Calculated properties

compound  space group  functional  result
PbTiTeO6  P312  r2SCAN meta-GGA  average volume per atom 14 Å³ per atom
beta-indium triiodide  -  r²SCAN+rVV10  net magnetic moment μ 0.0 μB per atom
triclinic K2Fe3O6  P-1  r²SCAN+U  largest local moment 3.95 μ_B; saturation magnetic polarisation Js 0.32 T; energy by which FM order is favored over the best competing order -5.9 meV per magnetic atom
CsTlAl2O4  F-43m  HSE06 hybrid DFT  theoretical Eg (direct) 4.56 eV; theoretical band gap with SOC 4.08 eV; D_calc 5.74 g/cc; energy above the lowest-energy combination of other phases 32 meV/atom